Computed values

Compound & Symmetry & System & Method & Result & experiment \\
\hline
A-type Y2O3 & P-3m1 & - & DFT (r2SCAN) & calculated least direct gap 5.20 eV & Y2O3 (cubic, Ia-3): band gap = 5.6 eV \\
(010) Cu₃Ir surface & Pnma & - & DFT (r2SCAN) & surface energy 1.82 J/m² & - \\
AlFeHf & Amm2 & - & DFT (r2SCAN) & volume 15.7 Å³ per atom & - \\
Li₄P₃Sr & P4/mmm & - & DFT (r2SCAN) & formation energy -0.88 eV per atom & - \\
Cu₅Zr & F-43m & - & DFT (r2SCAN) & formation energy -0.14 eV per atom & - \\
C11b Al₂Fe & - & - & DFT (r2SCAN) & formation energy -0.26 eV per atom & Al2Fe (P-1): formation enthalpy = -81.46 kJ/mol, or -0.2814 eV/atom (298 K) \\
Bi₂S₆Sr₅Te₂ & P-3m1 & - & hybrid DFT (HSE06) & calculated least direct gap 1.60 eV & - \\
(110) AgCd₂InS₄ surface & Pmn2₁ & - & r2SCAN+rVV10 & surface energy 0.46 J/m² & - \\
Sb₂SnTi₅ & I4/mcm & u: 4.6, double counting: fixed, bands: r2scan, kelvin: 600 & r2SCAN+DMFT at 600 K with U = 4.6 eV and a fixed double counting, paramagnetic & paramagnet's gap by DMFT 0.0 eV; mass enhancement by DMFT 1.30; electronic heat capacity coefficient γ by DMFT, per formula unit 24.7 mJ/(mol K²); paramagnet's largest lasting local moment along one axis by DMFT 0.25 μB; largest instantaneous local moment along one axis by DMFT 1.66 μB & - \\
BaTiOF4 & Pbcm & - & DFT (r2SCAN) & formation energy -3.91 eV per atom & - \\
CaLaPt8B2 & P6/mmm & - & DFT (r2SCAN) & density 14.88 g/cm³; energy above competing phases -22 meV/atom; cohesive energy 6.15 eV/atom; states at Fermi level 0.31 per eV per atom & - \\
Cd4TeSe3 & P-43m & - & r2SCAN+rVV10 & bulk modulus 51 GPa & - \\
Ca2ZrF8 & I-42m & (110) surface & DFT (r2SCAN) & ionization potential 9.27 eV & - \\
(133) Mo₅Nb surface & Cmmm & - & DFT (r2SCAN) & work function 3.94 eV & - \\
Ga₅Pu & Immm & - & DFT (r2SCAN) & density 8.60 g/cm³; energy above competing phases 44 meV/atom; cohesive energy 3.20 eV/atom; states at Fermi level 0.46 per eV per atom & - \\
(131) GaNb₃Si surface & Cmmm & - & DFT (r2SCAN) & surface energy 2.31 J/m² & - \\